Computed values

When a (10$\bar{1}$1) slab of AlSnO$_3$ in P$\bar{3}$1m (10.8 Å thick layer) is calculated with r²SCAN, the electron affinity χ is 5.25 eV.

We ran r²SCAN on Ga at a substitutional site in α-Ti (1 out of 36) and found that its DOS within ~0.4 eV of E$_F$ is 1.107 states/eV per atom.

We ran GGA-PBEsol on NiAlS$_2$ in I$\bar{4}$2d and found that its calculated E$_g$ is 0.00 eV.

We ran HSE on Zn11CdS2Se10 in P1 (middle pair) (remark: doubtful: the reference from which the result counts may be unsound) and found that its defect pairing energy (negative when pairing is favourable) is -0.098 eV.

When a (100) slab of CaRuGa$_2$ in Pnma (3.7 Å thick layer) is calculated with HSE, the calculated E$_g$ is 0.00 eV.

We ran MACE-MPA-0 (machine-learned potential) on HfZn$_3$Ga$_3$ in R$\bar{3}$m and found that its bulk modulus B$_0$ is 92 GPa.

We ran GGA-PBEsol on the (100) surface of Rb2AsOF5 in I4mm (5.9 Å film) and found that its electron affinity χ is 2.66 eV.

We ran HSE on Sc$_2$Ir$_6$B in Fm$\bar{3}$m and found that its average volume per atom is 14.1 Å3/atom.

When neutral antisite Li on the S sublattice in Li$_2$SO$_4$ in Cmcm (42-atom supercell, elemental reference states) is calculated with r²SCAN (remark: doubtful: the run may have ended in a false, metastable or unconverged electronic or spin state), the ΔE$_f$ is 10.36 eV.

We ran SevenNet-0 (machine-learned potential) on O replacing N (O_N) in Mg3AuN in Pm-3m, #221 (1/8 substitution) and found that its ΔE$_{sub}$ is -1.82 eV.

We ran r²SCAN on a (110) slab of RbUAuTe$_3$ in Cmcm (4.2 Å thick layer) and found that its electron affinity χ is 3.57 eV.

We ran r²SCAN on Sr$_2$RhPtN in P4/mmm and found that its enthalpy of formation is -0.69 eV atom⁻¹.

When CdAl4Sb4Se in Cm is calculated with TM, the orientationally averaged effective hole mass (harmonic average) is 0.246 m_e and the median photon energy hν for optical transitions is 3.750 eV.

When CoIn$_2$ in Fddd is calculated with GGA-PBEsol, the DOS within ~0.4 eV of E$_F$ is 0.940 states/eV per atom.

When a neutral O interstitial in Rb3BiF6 in R3 (30-atom cell, from the pure elements) is calculated with r²SCAN, the ΔE$_f$ is 2.09 eV.

We ran HISS on a (11$\bar{2}$0) slab of CoCu$_3$Al$_6$ in P3m1 (6.1 Å thick layer) and found that its calculated E$_g$ is 0.00 eV.